First-principles data

r2SCAN+rVV10 run on unsupported (0001) nanosheet of 6 cation layers taken from the wurtzite polymorph of GaN (P6_3mc), 2 by 2 cell, the positive face taking up 1 F⁻ and the negative face the same number of H⁺ for every 35 Å² (remark: not checked against measurements; the relaxation didn't fully converge; without spin, though a triplet is lower in r2SCAN+rVV10; it may have no barrier to the lower form; only metastable) finished: effective coordination number in cation layer 1 (counted from the polarization's positive face) = 3.2, effective coordination number in cation layer 2 (counted from the polarization's positive face) = 3.9, effective coordination number in cation layer 3 (counted from the polarization's positive face) = 3.9, effective coordination number in cation layer 4 (counted from the polarization's positive face) = 3.9, effective coordination number in cation layer 5 (counted from the polarization's positive face) = 3.9, effective coordination number in cation layer 6 (counted from the polarization's positive face) = 3.8